First-principles data

Within PET-OMat-S+D3(BJ) (machine-learned potential), MoSeTe [P63mc] is found to have a lowest zone-centre optic mode frequency (negative when imaginary) of 28.06 1/cm.